substitutional C at a top-layer Si site of the Si-terminated Mo3Si(110) surface
functional: rev-vdW-DF2
remark: this method missed its lab check on pure metals
substitution energy of C for Si (C referenced to gas-phase CH4 minus 2 H2, Si to solid Si): 3.06 eV
solute segregation energy (zero at the corresponding site 3.2 Å deep, negative where this site is more stable): -1.68 eV

Ir in place of one Al atom in the top plane of the Al/Sc-terminated Al3Sc(111) surface
functional: rev-vdW-DF2
remark: this method missed its lab check on pure metals
formation energy of substitutional Ir on the Al site (referenced to the elemental solids): -0.41 eV
solute segregation energy (zero at the corresponding site 4.9 Å deep, negative where this site is more stable): 0.50 eV

Al in place of one Si atom 0.5 Å below the Si-terminated tetragonal MoSi2(112) surface
functional: rev-vdW-DF2
remark: this method missed its lab check on pure metals
formation energy of substitutional Al on the Si site (referenced to the elemental solids): -0.04 eV
solute segregation energy (zero at the corresponding site 4.4 Å deep, negative where this site is more stable): -0.21 eV

Ge in place of one Ru atom 4.2 Å below the Ru(0001) surface
functional: rev-vdW-DF2
remark: this method missed its lab check on pure metals
formation energy of substitutional Ge on the Ru site (referenced to the elemental solids): 0.31 eV

Si in place of one Al atom 4.2 Å below the Al/Ru-terminated RuAl(110) surface
functional: r²SCAN+rVV10 on rescaled rev-vdW-DF2 geometries
remark: the same calculation in rev-vdW-DF2 missed its lab check on pure metals; the slab may have a lower magnetic state
formation energy of substitutional Si on the Al site (referenced to the elemental solids): -0.42 eV

P in place of one N atom 2.4 Å below the N-terminated ε-TaN(10-11) surface
functional: BEEF-vdW on rescaled rev-vdW-DF2 geometries
remark: the same calculation in rev-vdW-DF2 missed its lab check on pure metals
substitution energy (P taken from gaseous PH3 minus 3/2 H2, N returned to gaseous NH3 minus 3/2 H2): 2.69 eV
solute segregation energy (zero at the corresponding site 4.8 Å deep, negative where this site is more stable): -0.17 eV

Pt_Co in CoAl(110) (Al/Co-terminated, site depth 0.2 Å)
functional: rev-vdW-DF2
remark: this method missed its lab check on pure metals
Pt-for-Co substitutional energy E_subst (reference states: pure solid Pt, pure ferromagnetic solid Co): -1.59 eV
solute segregation energy (zero at the corresponding site 4.1 Å deep, negative where this site is more stable): -1.04 eV

one B atom in Mo(111) (substitutional site, top surface layer)
functional: BEEF-vdW on rescaled rev-vdW-DF2 geometries
remark: the same calculation in rev-vdW-DF2 missed its lab check on pure metals
ΔE_sub (B from BH3(g) − 3/2 H2(g), Mo to Mo(s)): -1.02 eV
solute segregation energy (zero at the corresponding site 5.2 Å deep, negative where this site is more stable): -2.37 eV

F_Ti in TiSi(210) (Si/Ti-terminated, site depth 0.4 Å), axes b < c < a, F relaxes off the site
functional: r²SCAN+rVV10 on rescaled rev-vdW-DF2 geometries
remark: the same calculation in rev-vdW-DF2 missed its lab check on pure metals
formation energy of substitutional F on the Ti site relative to HF(g) − 1/2 H2(g) and Ti(s): 1.21 eV
solute segregation energy (zero at the corresponding site 5.1 Å deep, negative where this site is more stable): -2.93 eV

single Hf_Al defect 2.3 Å beneath the Al-terminated (001) surface of θ-CuAl2
functional: r²SCAN+rVV10 on rescaled rev-vdW-DF2 geometries
remark: the same calculation in rev-vdW-DF2 missed its lab check on pure metals
formation energy of substitutional Hf on the Al site (referenced to the elemental solids): -0.26 eV
solute segregation energy (zero at the corresponding site 4.7 Å deep, negative where this site is more stable): 0.14 eV

substitutional O on the Ti site 4.5 Å below the Si-terminated C49-TiSi2(021) surface, axes a < c < b, O relaxes off the site
functional: r²SCAN+rVV10 on rescaled rev-vdW-DF2 geometries
remark: the same calculation in rev-vdW-DF2 missed its lab check on pure metals; the real surface would probably be partly covered by its own adatoms
formation energy of substitutional O on the Ti site relative to H2O(g) − H2(g) and Ti(s): 3.60 eV

substitutional P impurity at a lattice site 1.9 Å beneath the (100) surface of Pd, P does not stay on-site when relaxed
functional: RPBE on rescaled rev-vdW-DF2 geometries
remark: the same calculation in rev-vdW-DF2 missed its lab check on pure metals
ΔE_sub (P from PH3(g) − 3/2 H2(g), Pd to Pd(s)): -1.25 eV
solute segregation energy (zero at the corresponding site 3.9 Å deep, negative where this site is more stable): -0.47 eV

substitutional F impurity at a lattice site 3.7 Å beneath the (110) surface of Cu
functional: RPBE on rescaled rev-vdW-DF2 geometries
remark: the same calculation in rev-vdW-DF2 missed its lab check on pure metals
formation energy of substitutional F on the Cu site relative to HF(g) − 1/2 H2(g) and Cu(s): 2.08 eV

Sn-substituted Al3Ti(110) (Al-terminated, one Al → Sn, site depth 5.4 Å)
functional: rev-vdW-DF2
remark: this method missed its lab check on pure metals
formation energy of substitutional Sn on the Al site (relative to bulk solid α-Sn and Al): 0.37 eV

single Ge_Al defect in the first atomic layer of RhAl(110) (Al/Rh termination)
functional: RPBE on rescaled rev-vdW-DF2 geometries
remark: the same calculation in rev-vdW-DF2 missed its lab check on pure metals
formation energy of substitutional Ge on the Al site (referenced to the elemental solids): 0.37 eV
solute segregation energy (zero at the corresponding site 4.3 Å deep, negative where this site is more stable): -1.20 eV

Ni_Co in CoSi(100) (Co/Si-terminated, site depth 4.3 Å)
functional: r²SCAN+rVV10 on rescaled rev-vdW-DF2 geometries
remark: the same calculation in rev-vdW-DF2 missed its lab check on pure metals; the slab may have a lower magnetic state; the clean slab may be magnetic
substitution energy (Ni taken from ferromagnetic solid Ni, Co returned to ferromagnetic solid Co): -0.10 eV

substitutional O at a top-layer Si site of the Si-terminated ZrSi2(021) surface, axes c < a < b, O relaxes off the site
functional: rev-vdW-DF2
remark: this method missed its lab check on pure metals
formation energy of substitutional O on the Si site relative to H2O(g) − H2(g) and Si(s): -1.03 eV
solute segregation energy (zero at the corresponding site 5.6 Å deep, negative where this site is more stable): -2.28 eV

Pd at an Ru site in a-Ru50Ta50, averaged over sites
functional: RPBE on r²SCAN geometries
remark: not checked against measurements; a learned potential made the glass; only 2 sites gave a value
substitution energy relative to bulk Pd and bulk Ru: 0.00 eV

substitutional F impurity at a lattice site 3.7 Å beneath the (100) surface of Rh
functional: rev-vdW-DF2
remark: this method missed its lab check on pure metals
formation energy of substitutional F on the Rh site relative to HF(g) − 1/2 H2(g) and Rh(s): 3.66 eV

W in place of one Si atom 1.4 Å below the Si-terminated MnP-type RhSi(011) surface, axes b < a < c
functional: RPBE on rescaled rev-vdW-DF2 geometries
remark: the same calculation in rev-vdW-DF2 missed its lab check on pure metals; a whole plane shifted sideways, so it may depend on the slab's size
formation energy of substitutional W on the Si site (referenced to the elemental solids): 3.14 eV

H-substituted Al3Ta(110) (Al-terminated, one Al → H, site depth 4.0 Å), H sits at the side of the vacancy, whose formation is included
functional: r²SCAN+rVV10 on rescaled rev-vdW-DF2 geometries
remark: the same calculation in rev-vdW-DF2 missed its lab check on pure metals
substitution energy (H taken from gaseous ½ H2, Al returned to solid Al): 1.96 eV

Si-terminated tetragonal WSi2(112) surface with one Si atom at 2.5 Å depth replaced by Cu
functional: BEEF-vdW on rescaled rev-vdW-DF2 geometries
remark: the same calculation in rev-vdW-DF2 missed its lab check on pure metals
formation energy of substitutional Cu on the Si site (referenced to the elemental solids): 1.31 eV
solute segregation energy (zero at the corresponding site 4.4 Å deep, negative where this site is more stable): -0.29 eV

V on Ti's site in amorphous Ti42C17N41, mean over sites
functional: PBEsol on r²SCAN geometries
remark: not checked against measurements; a learned potential made the glass
substitution energy relative to bulk V and bulk Ti: 1.07 eV

substitutional Al impurity at a lattice site 2.2 Å beneath the (111) surface of Ir
functional: RPBE on rescaled rev-vdW-DF2 geometries
remark: the same calculation in rev-vdW-DF2 missed its lab check on pure metals
formation energy of substitutional Al on the Ir site (referenced to the elemental solids): -1.85 eV
solute segregation energy (zero at the corresponding site 4.4 Å deep, negative where this site is more stable): -0.53 eV